Calculations on orthorhombic YNi₄Al (Cmmm, no. 65) with r²SCAN (remark: metallic, and in good metals electrons carry most of the heat) yield an electronic thermal conductivity κe at 300 K estimated using the Wiedemann-Franz law of 56 W/(m K), a B/G ratio of 2.08, a P-wave velocity VP of 5.96 km s⁻¹, a shear wave velocity of 3.23 km s⁻¹, an average acoustic velocity of 3.60 km s⁻¹, a θD of 447 K and a minimal lattice thermal conductivity (k_min) of 1.2 W/(m K). Measurements on YNi4Al (Haucke compound, P6/mmm) find a Debye temperature of 449.4 K (polycrystal, calorimetric, low-temperature calorimetry). Calculations on monoclinic Y₅Au (C2/m, no. 12) with r²SCAN yield a second-order elastic constant C46 of -4.6 GPa.